DFT results

| formula | space group | method | remark | result |
|---|---|---|---|---|
| InGaAl3As5 | R3m | optB88-vdW | - | computed Eg^dir 0.232 eV |
| Al2PAs | P213 | PET-OMAD-S (machine-learned potential) | - | formation energy -0.4 eV/atom |
| Ru7Co | P4/mmm | DFT-PBEsol | - | density of states within about 0.2 eV of the Fermi energy 1.079 states/eV per atom |
| NaLaZr2O6 | I-42m | LAK | doubtful: it includes the strain energy of another functional's geometry | total energy with respect to the Imm2 structure 18.81 meV per atom |